DFT results

tetragonal MgAu5Zn (P4/mmm); r2SCAN; lightness in the CIE L*a*b* color space: 91; CIELAB a* (+ red, − green): -3; b* coordinate in CIELAB colour space: 18; CIELAB chroma: 18